DFT results

r²SCAN+D4 gives triclinic SBr2 [P-1] a mass density of 3.30 g cm⁻³ and a formation energy with respect to competing phases of 32 meV per atom. r²SCAN+U+rVV10 gives Mn2VF6 [P42/mnm] a mass density of 3.95 g cm⁻³ and a formation energy with respect to competing phases of 4 meV per atom. Experiment gives Na4SnSe4 (tetragonal) a density of 3.607 g/cm³ (single crystal, calculated from X-ray cell). r2SCAN predicts that tetragonal Na4SnSe4 [P-421c] has a mass density of 3.59 g cm⁻³, a formation energy with respect to competing phases of -30 meV per atom and a cohesive energy Ec of 3.06 eV per atom. In the lab, BaMnS2 (Pnma) shows a density of 4.11 g/cm³ (SrZnO2 type, pycnometry). r2SCAN gives BaMnS2 [Pnma] a mass density of 4.19 g cm⁻³ and a cohesive energy Ec of 4.61 eV per atom. r²SCAN+U gives rhombohedral RbFe(SeO3)(SeO4) [R-3m] a mass density of 3.90 g cm⁻³ and a formation energy with respect to competing phases of 0 meV per atom. r2SCAN gives monoclinic Al3B2P4O16(PO4) [C2] a mass density of 2.49 g cm⁻³ and a cohesive energy Ec of 5.92 eV per atom. When Os2B3 (P63/mmc) is measured, the density is 14.48 g/cm³ (hexagonal, theoretical density). r2SCAN gives hexagonal Os2B3 [P63/mmc] a mass density of 14.35 g cm⁻³, a cohesive energy Ec of 7.24 eV per atom and a DOS(EF) of 0.16 per eV per atom. r²SCAN+rVV10 predicts that triclinic Pd3As5Br21 [P-1] has a mass density of 4.26 g cm⁻³, a formation energy with respect to competing phases of 27 meV per atom and a cohesive energy Ec of 2.49 eV per atom. PBE predicts that cubic Hg2WMoF6 [Fm-3m] has a mass density of 8.53 g cm⁻³, a formation energy with respect to competing phases of 525 meV per atom and a cohesive energy Ec of 3.58 eV per atom. r2SCAN predicts that monoclinic Hf(SO3)2 [P21/c] has a mass density of 4.27 g cm⁻³, a formation energy with respect to competing phases of 61 meV per atom and a cohesive energy Ec of 5.29 eV per atom. r2SCAN gives tetragonal YCo2Ge2 [I4/mmm] a mass density of 7.53 g cm⁻³. r²SCAN+rVV10 predicts that triclinic DyB2O4I [P-1] has a mass density of 4.88 g cm⁻³ and a formation energy with respect to competing phases of 75 meV per atom. Experimentally, Mg3MnH7 (P63/mmc) has a density of 2.3 g/cm³. r2SCAN predicts that Mg3MnH7 [P63/mmc] has a mass density of 2.35 g cm⁻³, a formation energy with respect to competing phases of -47 meV per atom and a cohesive energy Ec of 2.53 eV per atom. r²SCAN+rVV10 gives tetragonal Li3Mn(CN2)N [P4/nmm] a mass density of 2.67 g cm⁻³ and a cohesive energy Ec of 4.38 eV per atom. r²SCAN+rVV10 predicts that NbI4Br [I4] has a mass density of 4.77 g cm⁻³, a formation energy with respect to competing phases of 51 meV per atom and a cohesive energy Ec of 2.92 eV per atom. r²SCAN+U gives MnFeO2(OH)2 [Cc] a mass density of 4.36 g cm⁻³ and a formation energy with respect to competing phases of 20 meV per atom. r²SCAN+U gives tetragonal FeMo2O6 [P-421m] a mass density of 5.70 g cm⁻³ and a formation energy with respect to competing phases of 11 meV per atom. r²SCAN+U predicts that Mn3O4F [Cmcm] has a mass density of 4.30 g cm⁻³ and a formation energy with respect to competing phases of 99 meV per atom. r2SCAN gives tetragonal Cu2MoSe4 [I-42m] a mass density of 5.23 g cm⁻³ and a cohesive energy Ec of 3.79 eV per atom. r2SCAN gives brownmillerite Sr2MnGaO5 a mass density of 5.27 g cm⁻³ and a cohesive energy Ec of 5.27 eV per atom. r2SCAN predicts that L12 TaRh3 has a mass density of 14.10 g cm⁻³, a formation energy with respect to competing phases of -104 meV per atom, a cohesive energy Ec of 6.72 eV per atom and a DOS(EF) of 0.47 per eV per atom. In experiments on FeTa2O6 (tapiolite (trirutile), P42/mnm), the density is 8.17 g/cm³ (calculated from X-ray cell). PBE predicts that rhombohedral FeTa2O6 [R3] has a mass density of 7.58 g cm⁻³, a formation energy with respect to competing phases of 76 meV per atom and a cohesive energy Ec of 6.81 eV per atom. r2SCAN gives orthorhombic EuAl2S4 [Cccm] a mass density of 3.43 g cm⁻³, a formation energy with respect to competing phases of -70 meV per atom and a cohesive energy Ec of 4.69 eV per atom. PBE predicts that CrAsS8 [P1] has a mass density of 2.09 g cm⁻³, a formation energy with respect to competing phases of 52 meV per atom and a cohesive energy Ec of 3.34 eV per atom. As measured, FeSiO3 (ferrosilite, Pbca) has a density of 4.014 g/cm³. r²SCAN+U predicts that monoclinic FeSiO3 [C2/c] has a mass density of 4.07 g cm⁻³ and a formation energy with respect to competing phases of -9 meV per atom. r²SCAN+U predicts that trigonal Na2V3O7 [P-3] has a mass density of 3.18 g cm⁻³. r2SCAN gives orthorhombic SrCaMgIn7 [Pmm2] a mass density of 5.67 g cm⁻³, a formation energy with respect to competing phases of 39 meV per atom, a cohesive energy Ec of 2.61 eV per atom and a DOS(EF) of 0.27 per eV per atom. r²SCAN+rVV10 gives orthorhombic TlAgHgTeSe [Pnma] (spin polarization neglected) a mass density of 8.75 g cm⁻³ and a cohesive energy Ec of 2.54 eV per atom. PBE predicts that V2Pt [P63/mmc] has a mass density of 11.31 g cm⁻³, a formation energy with respect to competing phases of 190 meV per atom, a cohesive energy Ec of 5.72 eV per atom and a DOS(EF) of 1.04 per eV per atom. Measurements on CoPt (phase not stated) find a density of 15.7 g/cm³ (X-ray density). PBE predicts that orthorhombic CoPt [Pnma] has a mass density of 15.58 g cm⁻³, a formation energy with respect to competing phases of 20 meV per atom, a cohesive energy Ec of 5.34 eV per atom and a DOS(EF) of 1.02 per eV per atom. r2SCAN predicts that monoclinic K2BaGeS4 [C2] (spin polarization neglected) has a mass density of 3.12 g cm⁻³ and a cohesive energy Ec of 3.84 eV per atom. PBE predicts that hexagonal LuOs3B2 [P6/mmm] has a mass density of 15.96 g cm⁻³, a formation energy with respect to competing phases of 92 meV per atom, a cohesive energy Ec of 7.30 eV per atom and a DOS(EF) of 0.46 per eV per atom.